DFT results

At the DFT-HSE06 level, ordered Rb0.6Li0.4I(010) surface [Immm] (9.1 Å film) shows a calculated smallest direct gap of 4.115 eV.

According to DFT-r2SCAN, BaSiSe3(001) surface [C2/m] (5.3 Å film) has an electron affinity of 2.41 eV.

At the DFT-r2SCAN level, a Lu_Sc center in C15 Ir2Sc [Fd-3m] (1 in 8) shows a substitution energy of -0.19 eV.

According to DFT-r2SCAN, Bi substituting for Cd in Ca2CdAsSb [Cmc21] (1 in 6) (remark: doubtful: the result may have an error that comes from the set-up or the analysis) has a mean distance from the doped site to its 4 nearest neighbours of 3.034 Å.

According to DFT-PBEsol, AuPtNb(001) surface [Cmcm] (4.6 Å film) has a density of states within about 0.2 eV of the Fermi level of 0.935 states/eV per atom.

According to MACE-MPA-0+D3(BJ) (machine-learned potential), RbTl2Tb3S6 [C2/m] has a formation energy of -1.74 eV/atom.

According to DFT-r2SCAN, double perovskite ZrLa2MgO6 has a volume of 13.3 Å³/atom.

At the DFT-PBEsol level, a neutral v_S center in PdS [P-3m1] (under +2% of biaxial strain in the (0001) plane, 36-atom cell) shows a mean outward shift of the defect site's first shell of neighbours of -0.279 Å and a largest shift of a host atom of 0.354 Å.

According to r²SCAN-L, a nanosheet of HfSbSe4 [C2/m] (1 layer) has a density of states within about 0.2 eV of the Fermi level of 0.359 states/eV per atom.

According to HISS, Pt2Ir2La2P3(100) surface [I-4m2] (6.1 Å film) (remark: doubtful: it includes the strain energy of another functional's geometry) has a surface energy of 1.73 J/m2.

At the optB88-vdW level, Al substituting for Pb in Sr2CaPbSe4 [P2/m] (1 in 4) shows a calculated widest gap near the Fermi level of 1.213 eV and a calculated gap between filled and empty levels of 0.021 eV.

At the DFT-PBEsol level, an In_Au center in AuMg3 [P6_3cm] (1 in 6) shows a substitution energy of 1.35 eV.